DFT results

According to WC, hexagonal Co1 Ge1 Ti1 (P-62m) has a DOS spin polarization near EF of 7.19 % and a largest local magnetic moment (spin contribution) of 0.153 μB.
At the HSE06 level, tetragonal Cd2 Pd1 Y3 (P4/mmm) shows an elastic stiffness c33 of 85.40 GPa, an elastic stiffness c44 of 35.32 GPa, a Poisson's ratio νH in the Hill approximation of 0.296, a longitudinal wave velocity of the polycrystalline aggregate of 4.015 km s⁻¹, a shear sound speed (polycrystalline) of 2.162 km s⁻¹ and a Debye characteristic temperature from elastic data of 246.7 K.
According to r2SCAN, orthorhombic Al1 B4 N5 (Imm2) (+1% isotropic strain within the (001) plane) has a theoretical band-gap energy of 3.80 eV.
According to HSE06, tetragonal As2 Si1 Sr1 (I-42d) has a theoretical band-gap energy of 1.45 eV.
According to PET-OMat-S (machine-learned potential), orthorhombic As2 Ba1 Cd1 Sr1 (Cmc21) (remark: without LO-TO splitting) has a maximum zone-center phonon frequency (no LO-TO splitting) of 166 1/cm.
At the r2SCAN+D3(BJ)-ATM level, rhombohedral Bi2 O6 Sn1 Zn1 (R3) shows a lowest optical-branch frequency at the BZ center (negative for an imaginary mode) of 81.11 1/cm, a mean electronic dielectric constant ε∞ of 5.412, a n_avg (long-wavelength limit, mean over directions) of 2.326 and an extraordinary minus ordinary refractive index of -0.075.
At the rSCAN level, cubic Al1 Mn4 Nb1 (F-43m) (remark: doubtful: it includes the strain energy of another functional's geometry) shows an E_f of 0.06 eV/atom.
According to r2SCAN+rVV10, rhombohedral Pb5 S2 Se2 Te1 (R3m) (uniaxially strained by -1% along [0001]) has a theoretical band-gap energy of 0.58 eV.
Experimentally, N4 Zr3 (cubic Th3P4 type, I-43d) has a band gap of 1.6 eV (direct; spectroscopy combined with theory, soft X-ray spectroscopy). According to MGGAC, monoclinic N4 Zr3 (C2/m) has a theoretical band-gap energy of 1.34 eV.
At the MACE-MPA-0 (machine-learned potential) level, orthorhombic C1 N1 V1 W3 (Imm2) shows a B0 of 290 GPa.
At the HSE06 level, tetragonal Mg2 Sc1 Sn1 (P4/mmm) ((001)-plane biaxial strain: +2.4%, cell clamped out of plane) shows a theoretical band-gap energy of 0.00 eV.
At the r2SCAN level, trigonal As2 La1 Mg1 Ni2 (P-3m1) shows a ρ(300 K) of 46.9 μΩ·cm.